crystal  space group  functional  distance to the next valence band [eV]
Cs$_{3}$K$_{2}$AuAs$_{2}$  R$\bar{3}$m, rhombohedral  r²SCAN+rVV10  0.00
Rb$_{2}$(OH)Br  P2$_{1}$/m, monoclinic  r²SCAN+rVV10  0.00
MoOF$_{4}$  P2$_{1}$/c, monoclinic  r²SCAN+rVV10  0.00
C$_{24}$H$_{24}$N$_{2}$O$_{12}$  P$\bar{1}$, triclinic  r²SCAN+rVV10  0.00
ordered Cs$_{1.5}$K$_{0.5}$SeO$_{3}$  P$\bar{3}$m1, trigonal  r²SCAN  0.00
C6H18CaN2O7  C2/c  r²SCAN+rVV10  0.00
Ba3As2O  Pbam  r²SCAN+rVV10  0.16
Sr$_{3}$ScAs$_{3}$  Cmce, orthorhombic  r²SCAN+rVV10  0.07
C$_{13}$H$_{11}$Cl$_{2}$NO$_{2}$S  P$\bar{1}$, triclinic  r²SCAN+rVV10  0.07
Sc(SeO$_{3}$)(OH)  P$\bar{1}$, triclinic  r²SCAN  0.02
NaGe$_{3}$AsP$_{2}$  Pmc2$_{1}$, orthorhombic  r²SCAN  0.00
SrLaCuTe$_{3}$  Cmcm, orthorhombic  r²SCAN+rVV10  0.00
RbLiBeH$_{4}$  P2$_{1}$/m, monoclinic  r²SCAN  0.01
Cu$_{2}$GeSe$_{3}$  Cmc2$_{1}$, orthorhombic  r²SCAN  0.01
LiAcVN3  Cmcm  r²SCAN  0.32
K$_{3}$InI$_{4}$  Cmmm, orthorhombic  r²SCAN+rVV10  1.07
Na$_{3}$MoO$_{3}$N  Pmn2$_{1}$, orthorhombic  r²SCAN  0.00
ZnBeO2  I-42d  r²SCAN  0.13
Ta$_{4}$OTe$_{9}$I$_{4}$  C2/c, monoclinic  r²SCAN+rVV10  0.00
C$_{13}$H$_{19}$NO$_{2}$  Cc, monoclinic  r²SCAN+rVV10  0.00
CuMgScS$_{3}$  P2$_{1}$/m, monoclinic  r²SCAN  0.41
RbTlCuCl$_{5}$  C2/c, monoclinic  r²SCAN+rVV10  0.00
C$_{14}$H$_{10}$Hg$_{2}$S$_{2}$  P$\bar{1}$, triclinic  r²SCAN+rVV10  0.01
C$_{13}$H$_{11}$Cl$_{2}$N$_{2}$Sb  P2$_{1}$/m, monoclinic  r²SCAN+rVV10  0.00